Computed values

We ran HSE06@PBE on ordered Ge₀.₅Si₂.₅N₄ (R-3m, No. 166) and found that its calculated direct band gap is 3.753 eV.
When orthorhombic perovskite SrZrO₃ (Pnma, No. 62) (ε_biax = +2.25% in the (001) plane, all other strains zero) is calculated with HSE06@PBE, the calculated direct band gap is 5.585 eV.
We ran DFT (LDA) on Cs₂LiBiCl₆ (P4/mmm, No. 123) and found that its calculated direct band gap is 1.228 eV.
We ran GW (G0W0@PBE) on HfO₂ (Pca2₁, No. 29) and found that its calculated direct band gap is 6.300 eV. Measurements on HfO2 (phase not stated) find a smallest direct gap of 5.9 eV.
We ran DFT-HSE06 on TiGe₃O₈ (Pmmm, No. 47) and found that its calculated direct band gap is 2.833 eV.
When ordered W₀.₇₅Mo₀.₂₅Se₂ (Pmm2, No. 25) is calculated with PBE+D3(BJ), the calculated direct band gap is 1.049 eV.
We ran PBE0 on cubic TlBr (Pm-3m, No. 221) and found that its calculated direct band gap is 3.295 eV. In the lab, TlBr (Pm-3m) shows a smallest direct gap of 3.02 eV (CsCl structure, 4.2 K, X6+ to X6-).
We ran HSEsol on 2H-CuAlO2 (P63/mmc) (at 8 GPa) and found that its calculated direct band gap is 3.817 eV.